At the r2SCAN+rVV10 level, a sheet of 1T-CrTe2 (P-3m1) (1 layer) shows a density of electronic states g(E) within roughly 0.2 eV on either side of the Fermi level of 0.405 states/eV per atom, a spin polarization near the Fermi level of 48.74 % and a highest spin moment of any atom of 2.931 μ_B.

At the BLYP level, Cu2NiSn (Cmcm, #63) shows a density of electronic states g(E) within roughly 0.2 eV on either side of the Fermi level of 0.460 states/eV per atom.

According to DFT (PBEsol), a PdNiSi(10-10) slab (P-62m, #189) (10.6 Å slab) has a density of electronic states g(E) within roughly 0.2 eV on either side of the Fermi level of 0.331 states/eV per atom.

At the DFT (PBE) level, an orthorhombic PtGe(100) slab (11.4 Å slab) (remark: doubtful) shows a density of electronic states g(E) within roughly 0.2 eV on either side of the Fermi level of 0.305 states/eV per atom.

At the DFT (r2SCAN) level, a NbGeCSi(11-20) slab (P3m1, #156) (7.3 Å slab) (remark: doubtful) shows a density of electronic states g(E) within roughly 0.2 eV on either side of the Fermi level of 0.331 states/eV per atom.

According to DFT (PBEsol), the (001) surface of BaPtAs (P213) (13.4 Å film) has a density of electronic states g(E) within roughly 0.2 eV on either side of the Fermi level of 0.409 states/eV per atom.

At the DFT (PBEsol) level, a Nb3V2N5(010) slab (Amm2, #38) (7.1 Å slab) shows a density of electronic states g(E) within roughly 0.2 eV on either side of the Fermi level of 0.573 states/eV per atom.

At the PBE+D3 level, a Ga3N2As(100) slab (I-4m2, #119) (5.3 Å slab) shows a density of electronic states g(E) within roughly 0.2 eV on either side of the Fermi level of 0.155 states/eV per atom.

At the WC level, the (111) surface of L12 PtAu3 (Pm-3m) (4.7 Å film) (remark: doubtful: the k-mesh, or the interpolation on it, may be too coarse) shows a density of electronic states g(E) within roughly 0.2 eV on either side of the Fermi level of 0.559 states/eV per atom.

At the DFT (PBE) level, the (10-10) surface of W2Mo (P-3m1) (7.7 Å film) shows a density of electronic states g(E) within roughly 0.2 eV on either side of the Fermi level of 0.887 states/eV per atom.

At the DFT (PBEsol) level, Hf2TiN3 (Immm, #71) shows a density of electronic states g(E) within roughly 0.2 eV on either side of the Fermi level of 0.368 states/eV per atom.

At the DFT (LDA) level, a LiHg3(0001) slab (P63/mmc, #194) (9.4 Å slab) shows a density of electronic states g(E) within roughly 0.2 eV on either side of the Fermi level of 0.331 states/eV per atom.

At the DFT (PBEsol) level, θ-TaN (P-6m2, #187) shows a density of electronic states g(E) within roughly 0.2 eV on either side of the Fermi level of 0.036 states/eV per atom.

At the DFT (PBE) level, a slab model of the (110) surface of LaAu (approx. thickness 10 Å, Y instead of the outermost La) shows a density of electronic states g(E) within roughly 0.2 eV on either side of the Fermi level of 0.836 states/eV per atom.

At the DFT (LDA) level, a free-standing 2D crystal of Ge2C3 (R3m, #160) (layer count 2) shows a density of electronic states g(E) within roughly 0.2 eV on either side of the Fermi level of 0.128 states/eV per atom.

According to DFT (PBEsol), a W6C5(110) slab (C2/m, #12) (8.7 Å slab) has a density of electronic states g(E) within roughly 0.2 eV on either side of the Fermi level of 0.373 states/eV per atom.

According to DFT (PBE), Ni has a density of electronic states g(E) within roughly 0.2 eV on either side of the Fermi level of 1.695 states/eV per atom, a mean Fermi speed of 2.758 10⁵ m/s, a spin polarization near the Fermi level of -79.49 % and a highest spin moment of any atom of 0.627 μ_B. As measured, it has an ordered moment of 0.6 μB (fcc, for Ni, 0 K, neutron diffraction).

According to DFT (PBEsol), a Hf3TiN2(010) slab (Amm2, #38) (11.2 Å slab) has a density of electronic states g(E) within roughly 0.2 eV on either side of the Fermi level of 0.760 states/eV per atom.

At the DFT (r2SCAN) level, a TiCoNiAl(110) slab (P4mm, #99) (4.1 Å slab) shows a density of electronic states g(E) within roughly 0.2 eV on either side of the Fermi level of 0.722 states/eV per atom.

According to DFT (LDA), a (010) film of TaWSi4 (about 8 Å thick ({001} on the underlying tetragonal axes), with As for the outermost Si) (remark: doubtful) has a density of electronic states g(E) within roughly 0.2 eV on either side of the Fermi level of 0.443 states/eV per atom.

At the optB88-vdW level, a ZrNbC2(11-20) slab (R-3m, #166) (6.4 Å slab) shows a density of electronic states g(E) within roughly 0.2 eV on either side of the Fermi level of 0.431 states/eV per atom.

At the DFT (PBE) level, the (001) surface of FeB-type TiSi (Pnma) (12.4 Å film) shows a density of electronic states g(E) within roughly 0.2 eV on either side of the Fermi level of 0.781 states/eV per atom.

At the rev-vdW-DF2 level, a Co(001) slab (Fm-3m, #225) (5.2 Å slab) shows a density of electronic states g(E) within roughly 0.2 eV on either side of the Fermi level of 1.573 states/eV per atom, a spin polarization near the Fermi level of -80.48 % and a highest spin moment of any atom of 1.822 μ_B.

At the DFT (PBEsol) level, In (I-43d, #220) shows a density of electronic states g(E) within roughly 0.2 eV on either side of the Fermi level of 0.499 states/eV per atom.